Formula	Space group	System	Method	Remark	Result
ceria (CeO2)	Fm-3m	W on Ce's site	HSE06	this charge state isn't settled	nearest-neighbour W–O distance, charge state +3 1.81 Å; W displacement from the ideal lattice site, charge state +3 0.16 Å
elementary step SiH2Cl* → SiHCl* + H* on the Si-terminated (011) surface of PtSi (axes b < a < c)	-	-	RPBE//rev-vdW-DF2	not checked against measurements	ΔE of reaction with adsorbates at infinite separation -0.17 eV
Pt adatom on Rh(100)	-	-	r2SCAN+rVV10	the program warned about an electronic state	energy change for site exchange with a surface atom 0.057 eV
AlCl + H → Al + HCl (all species adsorbed on Al-terminated RuAl(100))	-	-	optB88-vdW//rev-vdW-DF2	the same calculation in rev-vdW-DF2 missed its lab check; the path may rise further; only an estimate, as no saddle converged; the top lies below the separated reactants or products	E_act vs. separately adsorbed reactants 1.19 eV
m-HfO2	-	defect pair of fluorine in an interstitial position and a sulfur atom occupying an oxygen lattice site, charge +1, on the O site with 3 Hf at 2.04 to 2.14 Å, atom: F with 3 Hf at 2.16 to 2.44 Å, 5 O at 2.36 to 2.75 Å and 1 S at 2.58 Å, part of the defect	HSE06 ΔSCF on r2SCAN geometries	such values missed their lab check, which had only other elements	F 1s core-level shift with respect to F_O in the +1 charge state -1.36 eV
rutile SnO2	-	arsenic atom occupying a tin lattice site, charge state +1	r²SCAN	-	As self-force constant along the softest principal axis 22.7 eV/Å²; intermediate principal on-site spring constant k_mid of arsenic 24.7 eV/Å²; on-site IFC of As (stiffest axis) 32.8 eV/Å²
amorphous Si3N4 with 4.3 NH2 and 4.3 NH per nm²	-	reaction N-H* + SiCl4 → N-SiCl3* + HCl, 1.16 nm² cell	rev-vdW-DF2//r2SCAN+rVV10	r2SCAN+rVV10 missed its lab check on barriers; its edge-sharing tetrahedra may be unusually reactive; one patch of a glass that a learned potential made; the slab has a lower form	transition-state level, with the zero of energy at the separated reactants -0.33 eV
H-terminated Si(110)	-	reaction SiH2(g) + H* → SiH3* (insertion in a surface bond) at a surface Si atom, in-plane supercell area 1.25 nm²	ωB97M-V//r2SCAN+rVV10 with a CCSD(T) cluster correction	not checked against measurements; a structure isn't fully relaxed	E_ads of the unreacted molecule (negative = bound) -0.82 eV; product energy referenced to the separated reactants -2.66 eV
the reactant complex of the gas-phase ligand exchange SiH2Cl2 + AlH3 → SiH3Cl + AlH2Cl	-	singlet	ωB97X-D3(BJ)	-	Al-Cl internuclear distance for the bond formed in going from reactants to products 2.49 Å; Mayer bond order (MBO) of the Al–Cl bond created during the reaction 0.36
IrSi	Pnma, No. 62	no deviation from stoichiometry	RPBE + transition-state theory with r2SCAN vibrations	the same calculation in r2SCAN missed its lab check on diffusion in compounds; the perfect crystal would probably distort at 0 K; the crystal distorts easily, so it may depend on the cell; may not be converged with the cell's size; a lower path may exist	Arrhenius activation energy of the b-axis net-transport diffusion coefficient (not the tracer one) of Ir at 300 °C 3.50 eV; log₁₀(D_b / cm² s⁻¹) for net Ir transport at 100 °C (non-tracer) -51.6; log₁₀(D_b / cm² s⁻¹) for net Ir transport at 300 °C (non-tracer) -35.2; log₁₀(D_b / cm² s⁻¹) for net Ir transport at 400 °C (non-tracer) -30.6
amorphous MoO3 surface bearing 4.1 OH groups per square nanometer, a model of the native oxide on Mo metal	-	reaction Hf(NMe2)4 → Hf(NMe2)3* + NMe2* (Hf(NMe2)4 = tetrakis(dimethylamido)hafnium) at a full inhibitor layer of aniline (bound by aniline + OH* → C6H6N* + H2O; 2.7 per nm²), 1.46 nm² slab cell, gas phase at 10 Pa	transition-state theory on rev-vdW-DF2//r2SCAN+rVV10	not checked against measurements; a structure isn't fully relaxed; from a constrained structure, not a true saddle; its electronic state is in doubt; one patch of a glass that a learned potential made; the product can fall back, so it assumes a further step that takes 1 s; with estimated vibrations	log10 of the site-normalised net rate (s⁻¹) at 150 °C, parallel reactions not considered -1.4; log10 of the site-normalised net rate (s⁻¹) at 250 °C, parallel reactions not considered -3.9; log10 of the site-normalised net rate (s⁻¹) at 350 °C, parallel reactions not considered -5.9
aqueous cleavage of the Si-F bond of Si(OSiH3)3-F (a cluster model of fluorinated SiO2) by water (helped by F⁻)	-	plus 3 explicit H2O, etchant conc. 1 M, proceeding associatively	PBE0-D3(BJ)/SMD//B3LYP-D4	this method missed its lab check	Gibbs free energy barrier at 25 °C (largest rise from the reactants or any preceding minimum, including off-path minima) 57.7 kJ/mol; per-bond log10 TST rate (rate in s⁻¹) for 1 M etchant at T = 25 °C 2.7